Computed values

Compound  Space group  System  Functional  Remark  Result
LiAlO2  P41212  neutral O vacancy, 32-atom cell, from the pure elements  RPBE+D3  doubtful: it includes the strain energy of another functional's geometry  E_form 6.05 eV
beta-Si3N4  P63/m  (0001) surface, 5.8 Å film  HSE  -  E_vac − E_VBM 7.04 eV
ZrWN2  P-6m2  (11-20) surface, 7.3 Å film  GGA-PBE  -  vacuum work function 2.86 eV
NbMoO4  P1  -  PBE+D3(BJ)  doubtful  near-Fermi-level density of states (DOS, window half-width ≈ 0.4 eV) 0.318 states/eV per atom
Zr3HfN4  P-6m2, no. 187  -  PET-OMAD-S (machine-learned potential)  -  formation energy -1.93 eV/atom
Al6AsP2Sb3  Cm  -  PET-OMAD-S (machine-learned potential)  -  cell volume per atom 24.9 Å³/atom
ThCr2Si2-type Pd2BaAs2(100) slab  -  8.9 Å thin film  GGA-PBE  -  vacuum work function 3.71 eV
Ti2Pb2Ca3SrO12  P-4, no. 81  -  GGA-PBE  -  calculated band gap Eg 1.66 eV